{"compound": "baddeleyite-type HfO2", "system": "V_{O}-S_{O} associate, charge +1, spin 1/2, on the O site with 3 Hf at a mean 2.08 Å and the O site with 3 Hf at a mean 2.08 Å, about C1 symmetry, nucleus: Hf with 5 O at 2.07 to 2.16 Å and 1 S at 2.37 Å, 3.56 Å from the atom with the most spin", "method": "HSE06", "remark": "hardly checked against measurements for such a metal; the orbital term is left out, and may be large; the isotropic part lacks core polarization", "¹⁷⁷Hf principal hyperfine coupling constant (smallest in magnitude) [MHz]": 1.73, "principal component of A(¹⁷⁷Hf) with the second-largest magnitude [MHz]": 4.62, "¹⁷⁷Hf HFC principal value A_ii (greatest in magnitude) [MHz]": 17.9}